| Compound | Case | Theory | Remark | Result |
|---|---|---|---|---|
| pristine TiN(100) | reaction [CH3O]* + Mo(CO)6 → [CH3O]Mo(CO)5* + CO at a full inhibitor layer of trimethoxy(propyl)silane (bound by Si(nPr)(OMe)3 → SiC5H13O2* + CH3O*; 1.7 per nm²), surface cell area 1.78 nm², p = 10 Pa | transition-state theory on r2SCAN+rVV10 | not checked against measurements; an unconfirmed saddle; the separated products may be too high; with estimated vibrations | log10 of the net rate per site in s⁻¹, ignoring competing reactions (150 °C) -6.7; log10 of the net rate per site in s⁻¹, ignoring competing reactions (250 °C) -5.8; log10 of the net rate per site in s⁻¹, ignoring competing reactions (350 °C) -5.1 |
| Co native oxide surface model: wurtzite CoO(0001), 5.7 OH/nm², all bridging | reaction HfCl4 → HfCl3* + Cl* at a full inhibitor layer of (dimethylamino)trimethylsilane (bound by SiMe3(NMe2) + H* → SiC3H9* + C2H7N; 2.8 per nm²), surface cell area 1.40 nm², p = 10 Pa | transition-state theory on optB88-vdW//r2SCAN+rVV10 | not checked against measurements; a product has no bond to the surface, and might desorb; a surface atom is drawn up, over an unknown barrier; the product can fall back, so it assumes a further step that takes 1 s; this method nearly closes the oxide's gap; with estimated vibrations | log10 of the net rate per site in s⁻¹, ignoring competing reactions (150 °C) -15.7; log10 of the net rate per site in s⁻¹, ignoring competing reactions (250 °C) -12.9; log10 of the net rate per site in s⁻¹, ignoring competing reactions (350 °C) -11.1 |
| clean Cu(111) surface | reaction [C4H9S]* + TiI4 → I* + [C4H9S]TiI3 at a full inhibitor layer of butanethiol (bound by BuSH → C4H9S* + ½ H2; 6.1 per nm²), less one molecule per cell,, surface cell area 1.48 nm², p = 10 Pa | transition-state theory on r2SCAN+rVV10 | not checked against measurements; from a constrained structure, not a true saddle; the separated products may be too high; the top may be a constrained point on the way into the layer; with estimated vibrations | log10 of the net rate per site in s⁻¹, ignoring competing reactions (250 °C) -7.4; log10 of the net rate per site in s⁻¹, ignoring competing reactions (400 °C) -5.9; log10 of the net rate per site in s⁻¹, ignoring competing reactions (550 °C) -4.9 |
| bare Ge(100), with buckled dimers (p(2×2)) | reaction Si2H6 → SiH3* + SiH3*, 1.28 nm² cell, gas at 10 Pa | transition-state theory on rev-vdW-DF2//r2SCAN+rVV10 | this method missed its lab check on sticking probabilities; a higher saddle may lie on the way; a lower path may exist; an unconfirmed saddle; the product may have a lower form; with estimated vibrations | log10 of the net rate per site in s⁻¹, ignoring competing reactions (150 °C) -4.5; log10 of the net rate per site in s⁻¹, ignoring competing reactions (250 °C) -3.7; log10 of the net rate per site in s⁻¹, ignoring competing reactions (350 °C) -3.0; log10 of the net rate per site in s⁻¹, ignoring competing reactions (450 °C) -2.7 |
| amorphous SiO2 with 4.1 OH per nm² | reaction [C7H5O2]* + MoCl5 → Cl* + [C7H5O2]MoCl4 at a full inhibitor layer of benzoic acid (bound by PhCOOH + OH* → C7H5O2* + H2O; 3.4 per nm²), 1.45 nm² cell, gas at 10 Pa | transition-state theory on r2SCAN+rVV10 | not checked against measurements; one patch of a glass that a learned potential made; the slab has a lower form; with estimated vibrations | log10 of the net rate per site in s⁻¹, ignoring competing reactions (250 °C) -15.4; log10 of the net rate per site in s⁻¹, ignoring competing reactions (400 °C) -12.1; log10 of the net rate per site in s⁻¹, ignoring competing reactions (550 °C) -10.0 |
| La2O3(0001) (hexagonal, hydroxylated, 10.0 OH/nm²) | reaction HfCl4 → HfCl3* + Cl* at a full inhibitor layer of butanethiol (bound by BuSH + OH* → C4H9S* + H2O; 5.8 per nm²), less one molecule per cell,, surface cell area 1.20 nm², p = 10 Pa | transition-state theory on HSE06-D3(BJ)//r2SCAN+rVV10 | not checked against measurements; from a constrained structure, not a true saddle; other bonds change too; the inhibitors move aside, over an unknown barrier; the product can fall back, so it assumes a further step that takes 1 s; the slab has a lower form; the surface has many forms, and lower ones may exist; the top may be a constrained point on the way into the layer; with estimated vibrations | log10 of the net rate per site in s⁻¹, ignoring competing reactions (150 °C) 2.0; log10 of the net rate per site in s⁻¹, ignoring competing reactions (250 °C) 1.1; log10 of the net rate per site in s⁻¹, ignoring competing reactions (350 °C) -0.2 |
| clean W(110) surface | reaction TaCl5 → TaCl4* + Cl* at a full inhibitor layer of aniline (bound by aniline → C6H6N* + ½ H2; 2.7 per nm²), surface cell area 1.48 nm², p = 10 Pa | transition-state theory on r2SCAN+rVV10 | not checked against measurements; an unconfirmed saddle; the product can fall back, so it assumes a further step that takes 1 s; with estimated vibrations | log10 of the net rate per site in s⁻¹, ignoring competing reactions (250 °C) -1.9; log10 of the net rate per site in s⁻¹, ignoring competing reactions (400 °C) -4.7; log10 of the net rate per site in s⁻¹, ignoring competing reactions (550 °C) -6.3 |
| clean Ru(0001) surface | reaction C2H5S* → C2H5* + S* at a full inhibitor layer of diethyl sulfide (bound by Et2S → C2H5S* + C2H5*; 2.5 per nm²), A = 1.57 nm² per cell | transition-state theory on rev-vdW-DF2//r2SCAN+rVV10 | r2SCAN+rVV10 missed its lab check on layers' densities and losses; the loss may only thin the layer; the product can fall back, so it assumes a further step that takes 1 s; the products may lie far above their lowest places; with estimated vibrations | log10 of the net rate per site in s⁻¹, ignoring competing reactions (150 °C) 4.9; log10 of the net rate per site in s⁻¹, ignoring competing reactions (250 °C) 3.9; log10 of the net rate per site in s⁻¹, ignoring competing reactions (350 °C) 3.2; log10 of the net rate per site in s⁻¹, ignoring competing reactions (450 °C) 2.8 |